DFT results

the reaction Ir(cod)(Cp)* + O* → Ir(cyclo[CCHCHCHCH])(cod)* + OH* on Ir(211) precovered with 7.7 O per nm², 1.82 nm² cell, cod: 1,5-cyclooctadiene; harmonic transition-state theory on RPBE//rev-vdW-DF2 (remark: the barrier may be too low, as DFT didn't follow the whole path; may be too fast, as any rise to the separated fragments isn't counted); log10 of the forward rate constant in s⁻¹ (200 °C, per site at unit coverages) 5.3; log10 of the forward rate constant in s⁻¹ (300 °C, per site at unit coverages) 6.6; log10 of the forward rate constant in s⁻¹ (400 °C, per site at unit coverages) 7.6
Ru(CO)₅* dissociation into Ru(CO)₄* and CO* on O-precovered Ru(0001) (10.1 O/nm²), surface cell area 1.59 nm²; harmonic transition-state theory on RPBE//rev-vdW-DF2 (remark: an adsorbed state may be short-lived; may be too fast, as any rise to the separated fragments isn't counted); log10 of the forward rate constant in s⁻¹ (200 °C) 11.9; log10 of the forward rate constant in s⁻¹ (300 °C) 12.0; log10 of the forward rate constant in s⁻¹ (400 °C) 12.1